Calculated properties

formula  symmetry  system  method  remark  ¹⁷O A-tensor eigenvalue of smallest magnitude [MHz]  intermediate-magnitude principal value of the ¹⁷O hyperfine tensor [MHz]  ¹⁷O HFC principal value A$_{ii}$ (greatest in magnitude) [MHz]  core-polarisation term of the isotropic ¹⁷O HFCC [MHz]
α-Al$_{2}$O$_{3}$  -  complex of an interstitial hydrogen atom and zirconium on the aluminum site, charge +1, spin 1/2, about C1 symmetry, nucleus: O with 4 Al at 1.88 to 1.99 Å and 1 H at 2.15 Å, 2.15 Å from the atom with the most spin  DFT-HSE06  this charge is never the stable one  -10.9  -11.0  -28.7  4.37
HfZrO4  Pc  Y on Hf's site next to Y on Zr's site, polar orthorhombic phase, Hf and Zr in alternate (001) planes, charge -1, spin 1/2, about C1 symmetry, nucleus: O with 1 Hf at 2.06 Å, 1 Zr at 2.11 Å and 2 Y at 2.20 to 2.98 Å, 2.66 Å from the atom with the most spin  DFT-HSE06  this charge is never the stable one  -0.01  -0.27  -28.7  7.96
alpha-quartz SiO2  P3221  As on Si's site next to Ga on Si's site, charge +1, spin 1/2, about C1 symmetry, nucleus: O with 2 Si at 1.59 to 1.64 Å, 2.54 Å from the atom with the most spin  DFT-HSE06  HSE06, which gave the structure, may spread the hole too far  7.88  8.11  -24.2  8.74
monoclinic ZrO$_{2}$  -  complex of tantalum on the zirconium site and strontium on the zirconium site, charge -2, spin 1/2, about C1 symmetry, nucleus: O with 1 Ta at 1.95 Å, 1 Zr at 1.98 Å and 1 Sr at 2.29 Å, 1.95 Å from the atom with the most spin  DFT-HSE06  -  -1.36  2.27  4.92  -0.74
anatase (TiO$_{2}$)  -  complex of yttrium on the titanium site and yttrium on the titanium site, charge -1, spin 1/2, about C1 symmetry, nucleus: O with 2 Ti at 2.05 to 2.25 Å and 1 Y at 2.37 Å, with the most spin  DFT-HSE06  -  82.3  84.8  -310  113